DFT results

compound & space group & system & method & remark & result \\
\hline
ordered In0.25Ga0.375Al0.375As & P3m1 & P3m1 configuration, 20% heteroatomic pairs & PET-MAD-S 1.6+D3(BJ) (machine-learned potential) & - & heat of formation -0.45 eV atom⁻¹ \\
Ca3In2As4 & C2/m & - & HSE & - & atomic volume 25.7 Å^3/atom \\
FeCoAl2 & P4/mmm & P4/mmm configuration, 33% heteroatomic pairs & PBEsol+DMFT & - & largest paramagnetic-state d-shell local moment at long times 0.478 Bohr magnetons; highest instantaneous on-site magnetic moment of the d electrons 1.671 Bohr magnetons; mass enhancement m*/m 1.574 \\
Al4TaC5 & I4/m & - & DFT-LDA & - & DOS within ~0.2 eV of E_F 0.486 states/eV per atom \\
C12H8O4S4 & C222_1 & +2.4% (001) biaxial strain, out-of-plane dimension fixed & sX-LDA & - & calculated electronic band gap 1.99 eV \\
ZrPd2O6 & P-31m & - & vdW-DF & - & orientationally averaged effective hole mass (harmonic average) 1.553 m_0; G_H 81.10 GPa; aggregate Young's modulus Y (VRH) 210.8 GPa; elastic tensor component C11 292.6 GPa; elastic tensor component C12 131.8 GPa \\
Ag3AsO3 & R3c & - & HSE & - & calculated electronic band gap 2.88 eV \\
ordered Mg0.5Zn1.5LaAl2 & P-4m2 & - & GGA-PBEsol & without LO-TO splitting & top zone-centre optical mode 335 cm⁻¹ \\
TaTcIrGa & P4_2/mmc & - & PET-OMAD-S (machine-learned potential) & - & elastic tensor component C44 113.8 GPa; Hill-averaged Poisson ratio 0.311; isotropic aggregate V_P 5.064 km s⁻¹; isotropic aggregate V_S 2.654 km s⁻¹; Debye temperature from elastic wave velocities 360.4 K \\
LiOsBr6 & R-3m & at 1 GPa & GAM & - & atomic volume 34.0 Å^3/atom \\
Sc6TeO4 & C2/m & - & r²SCAN & - & heat of formation -2.32 eV atom⁻¹ \\
V2FeCu5 & P-4m2 & - & GGA-PBEsol & - & optical reflectivity at a wavelength of 589 nm 59.54 %; index of refraction n for 589 nm light 3.626; k (589 nm) 3.801; index of refraction n for 193 nm light 1.513; k (193 nm) 1.348 \\
MnAl & Pm-3m & -1.5% uniaxial strain along [111] & TM & - & magnetic moment per atom 0.95 μ_B/atom \\
C8H8Br4 & P2_1/c & at 0.5 GPa & HSE06+D3(BJ) & doubtful & electron effective mass 2.02 m_0 \\
Ti4CoPd & P4/mmm & - & DFT-LDA & doubtful: it includes the strain energy of another functional's geometry & heat of formation -0.37 eV atom⁻¹ \\
C6H5NO3 & P21/m & at 2 GPa & HSE06+D3 & - & largest C–ligand distance in the first coordination shell 1.491 Å; ΔV/V_0 -10.15 % \\
Nb2CSe2 & P-3m1 & - & DFT-LDA & doubtful: it includes the strain energy of another functional's geometry & heat of formation -0.86 eV atom⁻¹ \\
HfV3C3Si & R3m & - & r2SCAN+SOC & - & calculated electronic band gap 0.00 eV \\
AgAuCdSiSe4 & I-4 & - & PET-OMat-S (machine-learned potential) & - & heat of formation -0.30 eV atom⁻¹ \\
Ag2HgPbS2Te2 & C2 & - & DFT-LDA & doubtful: it includes the strain energy of another functional's geometry & heat of formation -0.08 eV atom⁻¹ \\
LuGa2 & P6/mmm & - & HSE & without LO-TO splitting & top zone-centre optical mode 234 cm⁻¹ \\
C3H3FN2O3 & P2_1/m & - & r2SCAN+D3(BJ) & - & atomic volume 10.5 Å^3/atom \\
Nb7W & I4/mmm & - & HSE & doubtful: the k-mesh, or the interpolation on it, may be too coarse & G_H 30.07 GPa; aggregate Young's modulus Y (VRH) 85.86 GPa; elastic tensor component C11 230.9 GPa; elastic tensor component C12 213.4 GPa; elastic tensor component C44 21.52 GPa \\
FeCoPd4 & P2_1/m & - & r²SCAN & - & average of the 12 shortest interatomic distances from the Pd site 2.712 Å \\
LaSb (lanthanum antimonide) & P4/mmm & - & rSCAN & doubtful & DOS within ~0.2 eV of E_F 0.404 states/eV per atom; avg. Fermi velocity v_F 3.825 10⁵ m/s \\
AgNi4Sn & F-43m & - & r²SCAN & - & calculated electronic band gap 0.00 eV \\
MnPt2Ni3 & Pmmm & at 8 GPa & GGA-PBEsol & doubtful & magnetic moment per atom 0.63 μ_B/atom \\
V4IrNi3 & R-3m & - & r²SCAN & doubtful & magnetic moment per atom 0.31 μ_B/atom \\
SO3 & P-421c & at 3 GPa & HSE06+D3(BJ) & - & calculated minimum vertical band gap 7.694 eV \\
Sn3Pt2Se10 & P-3m1 & - & rev-vdW-DF2 & - & atomic volume 23.8 Å^3/atom \\
ZrNbGe & I4/mmm & - & MACE-MPA-0 (machine-learned potential) & - & B_0 151 GPa \\
CClN & I4mm & at 2 GPa & HSE06+BSE & - & binding energy of the lowest zero-momentum exciton 2.685 eV; lowest dipole-allowed exciton energy 5.005 eV; onset of the high-absorption region (α ≥ 10/μm) 4.878 eV; optical reflectivity at a wavelength of 589 nm 7.223 %; index of refraction n for 589 nm light 1.735 \\